[r2SCAN] Aurivillius-phase Bi2O9SrTa2 [Cmc2_1], substitutional manganese on the bismuth site: local moment on the Mn atom (charge +1, in its PAW sphere) = 2.73 μB, local moment on the Mn atom (charge 0, in its PAW sphere) = 3.68 μB, local moment on the Mn atom (charge -1, in its PAW sphere) = 4.51 μB